Computed values

reduced-density amorphous InGaZnO4 (ρ = 4.75 g cm⁻³), Zn atom (bonded to 3 O and 1 H; to 4 O without the defect; 1.86 Å from the defect) at an O vacancy holding two H (charge 0; as two H on metals; the missing O was bonded to 1 In and 3 Zn; nearest metals Zn at 1.9 Å, In at 2.0 Å, Zn at 2.1 Å, Zn at 2.9 Å and Zn at 3.1 Å) / LAK on r2SCAN geometries (remark: such values missed their lab check; a learned potential made the glass) / ⁶⁷Zn quadrupolar coupling constant C_Q 28.7 MHz
In-Ga-Zn oxide (amorphous, 2:1:2 metal atomic ratio), Zn atom (bonded to 4 O; 3.27 Å from the defect) at an O vacancy holding one H (charge -1; as H on metal; the missing O was bonded to 1 In, 1 Ga and 1 Zn; nearest metals Ga at 1.8 Å, Zn at 2.0 Å, In at 2.5 Å, Zn at 3.0 Å and Zn at 3.3 Å) / r2SCAN (remark: such values missed their lab check; a learned potential made the glass; it may ionize in a larger cell; metals trap two of the electrons, and in HSE06 such forms are almost never as stable as charge +1; includes a lasting rearrangement of the glass) / ⁶⁷Zn quadrupolar coupling constant C_Q 12.3 MHz / electric-field-gradient (EFG) asymmetry η 0.77
Ga-Zn-O in the amorphous phase (Ga:Zn at. ratio 1:1), Zn atom (bonded to 5 O at 1.94 to 2.39 Å), defect-free, quenched sample 1 / r2SCAN (remark: such values missed their lab check; a learned potential made the glass) / ⁶⁷Zn quadrupolar coupling constant C_Q -9.8 MHz / electric-field-gradient (EFG) asymmetry η 0.41
In-Zn-O in the amorphous phase (In:Zn at. ratio 1:1), Zn atom (bonded to 4 O; 3.21 Å from the defect) at interstitial H (charge -1; as H on metal; nearest metals Zn at 1.8 Å, In at 1.9 Å, Zn at 2.0 Å, Zn at 3.0 Å and In at 3.1 Å) / r2SCAN (remark: such values missed their lab check; a learned potential made the glass; it may ionize in a larger cell; usually not the lowest form at this charge; the sign means little, as η is near 1) / ⁶⁷Zn quadrupolar coupling constant C_Q 14.5 MHz / electric-field-gradient (EFG) asymmetry η 0.94
In-Ga-Zn oxide (amorphous, 1:1:4 metal atomic ratio), Zn atom (bonded to 4 O; to 5 O without the defect; 2.54 Å from the defect) at interstitial H (charge -1; as H on metal; nearest metals Ga at 1.5 Å, In at 2.3 Å, Zn at 2.5 Å, Zn at 2.5 Å and Zn at 3.1 Å) / LAK on r2SCAN geometries (remark: such values missed their lab check; a learned potential made the glass; usually not the lowest form at this charge; includes a lasting rearrangement of the glass) / ⁶⁷Zn quadrupolar coupling constant C_Q 36.6 MHz